{"compound": "GeSi2N4", "space_group": "Pm, No. 6", "method": "GFN1-xTB (tight binding)", "remark": "doubtful", "electron effective mass [m0]": 1.32}
{"compound": "YCuOS", "space_group": "Pmm2, No. 25", "method": "MACE-MPA-0 (machine-learned potential)", "E_form [eV/atom]": -1.8}